Calculated properties

1. AgBr6Cs2Sb double perovskite [Fm-3m], substitutional Te impurity at the Br site, site fraction 1/18: DFT (PBEsol) average distance from the dopant site to its 2 nearest neighbors 2.746 angstrom